Simulation summary

α-cristobalite SiO2(101) slab with 4.9 surface NH2 sites per nm², reaction N-H* + BCl3 → N-BCl2* + HCl (first ligand exchange), in-plane supercell area of 1.63 nm² by transition-state theory on HSE06-D3(BJ)//r2SCAN+rVV10 with a CCSD(T) cluster correction (remark: r2SCAN+rVV10 missed its lab check on barriers; the products lie above the transition state; the surface is metastable, as it has a lower form) → log10(kf/s⁻¹) at 100 °C starting from the adsorbed pre-reaction complex 2.5, log10(kf/s⁻¹) at 200 °C starting from the adsorbed pre-reaction complex 4.7, log10(kf/s⁻¹) at 300 °C starting from the adsorbed pre-reaction complex 6.1, log10(kf/s⁻¹) at 400 °C starting from the adsorbed pre-reaction complex 7.2
clean germanium (001) surface with a 2×1 reconstruction, reaction H2Se(g) → SeH* + H* (dissociative adsorption) at the two atoms of one dimer (bare Ge and bare Ge), A = 2.56 nm² per surface cell by transition-state theory on HSE06-D3(BJ)//r2SCAN+rVV10 (remark: r2SCAN+rVV10 missed its lab check on barriers) → lg(k/s⁻¹), adsorbed state → TS, at 300 °C 10.5, lg(k/s⁻¹), adsorbed state → TS, at 400 °C 10.8, lg(k/s⁻¹), adsorbed state → TS, at 500 °C 11.0
β-Si3N4(0001) with 6.0 NH2 and 6.0 NH per nm², reaction N-Ta(NtBu)(NEt2)2* + NH3 + NH3 → N-Ta(NtBu)(NH2)(NEt2)* + HNEt2 + NH3 (co-reactant's ligand exchange; following N-H* + Ta(NtBu)(NEt2)3 → N-Ta(NtBu)(NEt2)2* + HNEt2; the grafted Ta is bonded to one NH of the surface), 1.50 nm² cell by transition-state theory on r2SCAN+rVV10 (remark: this method missed its lab check on barriers) → log10(kf/s⁻¹) at 100 °C starting from the adsorbed pre-reaction complex -4.7, log10(kf/s⁻¹) at 200 °C starting from the adsorbed pre-reaction complex -1.7, log10(kf/s⁻¹) at 300 °C starting from the adsorbed pre-reaction complex 0.2, log10(kf/s⁻¹) at 400 °C starting from the adsorbed pre-reaction complex 1.5
Si(110) with a monolayer of H (one on each outermost Si atom), etch step (*Si)(*SiH)SiCl2 + HCl(g) → (*Si)SiCl3 + *SiH2 (HCl breaking the Si-Si chain bond; once the site has reacted with 1 HCl), simulation cell of 1.25 nm² by transition-state theory on HSE06-D3(BJ)//r2SCAN+rVV10 (remark: r2SCAN+rVV10 missed its lab check on barriers) → log₁₀[k(25 °C)/s⁻¹] for reaction from the adsorbed complex -17.6, log₁₀[k(250 °C)/s⁻¹] for reaction from the adsorbed complex -5.1